Formula  System  Theory  Remark  Result
Rh(100) substrate under thermal ALD cycles of Rh(MeCp)(chd) followed by HCOOH  doses: 10 Pa for 2 s then 100 Pa for 10 s, with 5 s purges, chd: 1,3-cyclohexadiene  a mean-field microkinetic model on RPBE//rev-vdW-DF2 (worse than guessing on published processes)  this model missed its lab check; the model has no sink for the precursor's carbon, so any that stays limits growth; no growth of Rh; that may be false, as this functional puts deposition too far uphill  net Rh loading per cycle at T = 100 °C 0.00 atoms/nm²; net Rh loading per cycle at T = 200 °C 0.00 atoms/nm²; net Rh loading per cycle at T = 300 °C 0.00 atoms/nm²; net Rh loading per cycle at T = 400 °C 0.00 atoms/nm²
gas-phase oxygen transfer Rh(hfac)(CO) + N2O → RhO(hfac)(CO) + N2  hfac: hexafluoroacetylacetonate  ωB97M-V//ωB97X-D3(BJ)  -  Eckart tunneling correction factor for the highest transition state on the singlet pathway at 100 °C 1.5; Eckart tunneling correction factor for the highest transition state on the singlet pathway at 200 °C 1.3; Eckart tunneling correction factor for the highest transition state on the singlet pathway at 300 °C 1.2; Eckart tunneling correction factor for the highest transition state on the singlet pathway at 400 °C 1.1
O vacancy with added H near the interface of orthorhombic Hf0.5Zr0.5O2(100) on amorphous SiO2  d = 1.8 Å from interface 1, in the o-Hf0.5Zr0.5O2 region  hybrid DFT (HSE06)  one site in one model; the passivant doesn't stay bonded at the defect; its depth differs with its charge; this method missed its lab check  isotropic 91Zr hyperfine parameter at the most spin-polarized atom in charge state +2 130.6 MHz
hydroxylated monoclinic HfO2(-111), with 2.3 terminal OH and 2.3 bridging OH per nm²  C atom (bonded to H, 2 C and Ru; one of 4 alike) of intact adsorbed tricarbonyl(1,3-cyclohexadiene)ruthenium, coverage 0.76 per nm²  PBEsol ΔSCF on r2SCAN+rVV10 geometries  not checked against measurements  core-level C 1s binding-energy shift (relative to C bonded to H, 2 C and Ru in gaseous Ru(chd)(CO)3, a mean over 4 such atoms) -0.59 eV